Task: estimate the PBEsol result for Si: silicon with 2 B added and 3 Si removed, structure 6b781f.
Answer: energy relative to the starting structure 0.20 eV